Computed values

compound & space group & system & theory & result & experiment \\
\hline
Na2SiO3 & Cmc21 & no spin & r²SCAN & formation energy -2.56 eV per atom & Na2SiO3 (Cmc21): formation enthalpy = -1528 kJ/mol (crystalline state) \\
monoclinic CsKLa₂O₄ (cesium potassium lanthanum oxide) & Pm & - & r²SCAN & mass per unit volume 5.27 g/cc; decomposition energy (negative if stable) 49 meV atom⁻¹; cohesive energy per atom 5.38 eV per atom & - \\
tetragonal TlCaF₃ (thallium calcium fluoride) & P4/nmm & - & a learned potential, harmonic, on a structure that the potential relaxed and DFT didn't & frequency of the softest zone-centre optic mode with a machine-learning interatomic potential (negative when imaginary) 38 cm^-1; highest zone-centre mode wavenumber from an ML force field neglecting LO/TO splitting 419 cm^-1; lowest cell-doubling zone-boundary phonon frequency (MLIP, imaginary modes shown as negative) 19 cm^-1; largest imaginary phonon frequency from a machine-learning potential (given as negative, 0 if none) 0 cm^-1; upper limit of the phonon spectrum predicted by an ML potential 445 cm^-1; average phonon frequency from a machine-learning interatomic potential 211 cm^-1 & - \\
rhombohedral Ag₃HS₂ & R-3m & - & r²SCAN & volume 20.6 A^3/atom & - \\
cubic Ca₂RhH₇ (calcium rhodium hydride) & Fm-3m & - & r²SCAN & volume 9.5 A^3/atom & - \\
Pb2(BO3)Br & P321 & - & r2SCAN+rVV10 & volume 20.3 A^3/atom & - \\
triclinic NiP₈ (nickel phosphide) & P1 & - & r2SCAN, of the electrons alone, at long wavelengths & n 4.374; optical anisotropy Δn 0.768 & - \\
BaCuSb & P-6m2 & - & PBEsol & mass per unit volume 6.39 g/cc; DOS(E_F) 0.16 per eV per atom & - \\